Compound & Symmetry & System & Theory & Remark & Result \\
\hline
ordered Hf0.5Ti0.5Sb0.5P0.5 & P6_3mc, hexagonal & (11-20) surface plane, film 3.7 angstroms in thickness & DFT-PBE & - & E_vac − EF 4.62 eV \\
ordered Sn0.5Si0.25Ge0.25O2 & P1, triclinic & - & DFT-PBEsol & - & theoretical energy gap 2.59 eV \\
rock salt gallium nitride & Fm-3m, cubic & N_{i}^{×}, 32-atom supercell & DFT-PBE & doubtful: the moment doesn't fit the electron count, so bands are partly filled on this k-mesh & net spin magnetization integrated over the cell 0.555 Bohr magnetons; maximum local spin moment 0.097 Bohr magnetons \\
Sc4C3 & R-3m, rhombohedral & N_{C} (6-fold site), N doping level: 4.76% & DFT-r2SCAN & - & theoretical largest eigenvalue gap in the neighborhood of the Fermi level 0.495 eV; theoretical highest occupied to lowest unoccupied eigenvalue gap 0.000 eV \\
aluminum tantalate (AlTaO4) & P2/c, monoclinic & (0 0 1) surface plane, film 7.3 angstroms in thickness & DFT-PBEsol & - & surface energy per unit area 1.70 J/m^2 \\
SrF2 & - & (111) film, about 10 Å thick, with Cl for the outermost F & DFT-PBEsol & - & theoretical energy gap 5.34 eV \\
MnFeTe2 & P-4m2 & sheet, 2 layers & rev-vdW-DF2 & - & near-Fermi-level density of states (DOS, window half-width ≈ 0.2 eV) 0.555 states/eV per atom; spin polarization near EF 37.98 %; maximum local spin moment 2.181 Bohr magnetons \\
LaSH & P4/nmm, tetragonal & (1 0 0) surface plane, film 16.3 angstroms in thickness & revPBE+D3(BJ) & doubtful: it includes the strain energy of another functional's geometry & surface energy per unit area 1.40 J/m^2 \\
ordered HfS0.5Se1.5 & P3m1, trigonal & V_{Se}^{×} (site 6 of 6), 36-atom supercell & PBE+D3(BJ) & doubtful & net spin magnetization integrated over the cell 0.108 Bohr magnetons; maximum local spin moment 0.018 Bohr magnetons \\
B20 CoSi & P213 & (001) surface, 4.4 Å film & DFT-PBE & doubtful: it includes the strain energy of another functional's geometry & surface energy per unit area 1.84 J/m^2 \\
SrPbTi2O6 & Fm-3m & - & MACE-MPA-0 (machine-learned potential) & - & θD from elastic constants 551.6 K \\
Pt2Al3 & P-3m1 & neutral Pt vacancy, 45-atom cell, Al-rich & PET-MAD-S 1.6 (machine-learned potential) & - & E_f 0.50 eV \\